DFT results

| formula | symmetry | system | theory | result | experiment |
|---|---|---|---|---|---|
| 3C-SiC | F-43m | +1% biaxial strain in the (001) plane | PBEsol | volumetric mass density 3.175 g cm⁻³; mean NN distance 1.896 Å; shortest bond length from Si to its first coordination sphere 1.896 Å; distance from Si to its farthest first-shell neighbor 1.896 Å; strain along the (001) plane normal -0.713 % | unstrained SiC (β, F-43m): density 3.22 g/cm³ (X-ray density) |
| La3AlO6 | No. 155 | - | PBEsol | volumetric mass density 5.963 g cm⁻³; mean NN distance 2.130 Å; cell parameter a 5.895 Å; length of lattice vector c 29.96 Å; average nearest-neighbor distance at the 6-coordinate La site 2.422 Å | - |
| LuLaTa2O8 | No. 3 | - | PBE | volumetric mass density 8.360 g cm⁻³; mean NN distance 2.002 Å; cell parameter a 5.215 Å; b lattice parameter 5.708 Å; length of lattice vector c 5.393 Å; conventional-cell β 95.97 ° | - |
| AgAl3 | No. 187 | - | PBEsol | volumetric mass density 4.812 g cm⁻³; mean NN distance 2.793 Å; cell parameter a 2.888 Å; length of lattice vector c 9.017 Å; average nearest-neighbor distance at the 12-coordinate Ag site 2.835 Å | - |
| Sr2AlNbO6 | No. 123 | - | PBE | volumetric mass density 5.268 g cm⁻³; mean NN distance 2.101 Å; cell parameter a 3.957 Å; length of lattice vector c 7.874 Å; average nearest-neighbor distance at the 6-coordinate Al site 1.977 Å | - |
| ordered Mg0.5Zn0.5O | No. 156 | P3m1 ordered phase, 17% dissimilar pairs | PBE | volumetric mass density 4.112 g cm⁻³; mean NN distance 1.996 Å; cell parameter a 3.297 Å; length of lattice vector c 15.66 Å | - |
| IrNiGe2 | No. 31 | - | PBEsol | volumetric mass density 11.39 g cm⁻³; mean NN distance 2.404 Å; cell parameter a 3.585 Å; b lattice parameter 5.331 Å; length of lattice vector c 6.041 Å; average nearest-neighbor distance at the 10-coordinate Ir site 2.633 Å | - |
| KBiHf2Se6 | No. 123 | - | r2SCAN | volumetric mass density 6.427 g cm⁻³; mean NN distance 2.771 Å; cell parameter a 5.248 Å; length of lattice vector c 10.12 Å; average nearest-neighbor distance at the 2-coordinate Se site 2.614 Å | - |
| Cs6OBr4 | R-3c | - | r2SCAN | volumetric mass density 3.921 g cm⁻³; mean NN distance 3.174 Å; cell parameter a 13.77 Å; length of lattice vector c 17.54 Å; Cs-site bond distance averaged over the first neighbor shell 2.891 Å | - |
| ordered In0.75Al0.25Sb0.25As0.75 | No. 156 | - | PBEsol | volumetric mass density 5.251 g cm⁻³; mean NN distance 2.620 Å; cell parameter a 4.297 Å; length of lattice vector c 14.20 Å; average nearest-neighbor distance at the 4-coordinate Sb site 2.723 Å | - |
| Co3Pd | Imm2 | spins alternating (100) planes | PBEsol | volumetric mass density 10.07 g cm⁻³; mean NN distance 2.487 Å | - |
| Cu3Al4 | No. 12 | - | PBEsol | volumetric mass density 5.194 g cm⁻³; mean NN distance 2.604 Å; cell parameter a 8.648 Å; b lattice parameter 3.698 Å; length of lattice vector c 6.021 Å; conventional-cell β 97.53 ° | - |
| MgZn2Se3 | P3m1 | - | PBE | volumetric mass density 4.386 g cm⁻³; mean NN distance 2.503 Å; cell parameter a 4.113 Å; length of lattice vector c 20.26 Å; average nearest-neighbor distance at the 4-coordinate Se site 2.524 Å | - |
| ordered Hf0.5Ti0.5WN2O2 | No. 8 | - | PBEsol | volumetric mass density 7.527 g cm⁻³; mean NN distance 1.905 Å; cell parameter a 12.90 Å; b lattice parameter 3.853 Å; length of lattice vector c 6.649 Å; conventional-cell β 107.6 ° | - |
| Ga2NP | R3m | - | PBEsol | volumetric mass density 4.926 g cm⁻³; mean NN distance 2.064 Å; cell parameter a 3.510 Å; length of lattice vector c 17.48 Å; Ga-site bond distance averaged over the first neighbor shell 2.119 Å | - |
| hexagonal TaB2 | - | - | PBE | volumetric mass density 12.18 g cm⁻³; mean NN distance 2.006 Å; cell parameter a 3.097 Å; length of lattice vector c 3.326 Å; average nearest-neighbor distance at the 12-coordinate Ta site 2.442 Å | density 12.58 g/cm³, a = 3.074, c = 3.29 Å (AlB2 type) |
| Zr2VCN2 | P3m1 | - | PBE | volumetric mass density 6.731 g cm⁻³; mean NN distance 2.207 Å; cell parameter a 3.197 Å; length of lattice vector c 7.620 Å; average nearest-neighbor distance at the 6-coordinate Zr site 2.277 Å | - |
| Pd3Ru3GeSi2 | No. 174 | - | PBEsol | volumetric mass density 9.874 g cm⁻³; mean NN distance 2.437 Å; cell parameter a 6.329 Å; length of lattice vector c 3.642 Å; average nearest-neighbor distance at the 4-coordinate Ru site 2.415 Å | - |
| ordered Sn0.25Si0.75S2 | No. 47 | - | PBEsol | volumetric mass density 3.385 g cm⁻³; mean NN distance 2.293 Å; cell parameter a 3.422 Å; b lattice parameter 8.091 Å; length of lattice vector c 8.141 Å; S-site bond distance averaged over the first neighbor shell 2.338 Å | - |
| FeCoPt | No. 156 | - | PBEsol | volumetric mass density 13.63 g cm⁻³; mean NN distance 2.489 Å; cell parameter a 2.652 Å; length of lattice vector c 6.199 Å; average nearest-neighbor distance at the 12-coordinate Pt site 2.653 Å | - |
| Pt2In3 | No. 164 | - | PBE | volumetric mass density 11.74 g cm⁻³; mean NN distance 2.763 Å; cell parameter a 4.616 Å; length of lattice vector c 5.633 Å; average nearest-neighbor distance at the 11-coordinate Pt site 2.944 Å | a = 4.53, c = 5.51 Å (D5_13) |
| KAu3S2 | No. 12 | - | PBE | volumetric mass density 6.800 g cm⁻³; mean NN distance 2.486 Å; cell parameter a 19.41 Å; b lattice parameter 4.448 Å; length of lattice vector c 8.643 Å; conventional-cell β 114.7 ° | - |
| W3Ag | No. 166 | - | PBEsol | volumetric mass density 17.29 g cm⁻³; mean NN distance 2.662 Å; cell parameter a 9.078 Å; length of lattice vector c 2.662 Å; average nearest-neighbor distance at the 8-coordinate Ag site 2.741 Å | - |
| ordered Ti0.75Zr0.25Si2 | No. 8 | - | PBEsol | volumetric mass density 4.352 g cm⁻³; mean NN distance 2.500 Å; cell parameter a 7.129 Å; b lattice parameter 7.172 Å; length of lattice vector c 7.087 Å; conventional-cell β 104.6 ° | - |